Computed values

| formula | space group | theory | remark | result | expt. |
|---|---|---|---|---|---|
| SnF<sub>4</sub> | I4/mmm | the RPA on formation and cohesion (on r2SCAN's orbitals) | from white Sn | E<sub>f</sub> (RPA) -2.54 eV per atom | formation enthalpy -1188 kJ/mol, or -2.463 eV/atom (298.15 K) |
| VO | Pmmn | DFT-HSE06 | - | site magnetic moment (max.) 2.16 μ_B; μ<sub>0M</sub> 0.00 T; energy of the lowest non-ferromagnetic order relative to the ferromagnetic state -357 meV per magnetic atom | - |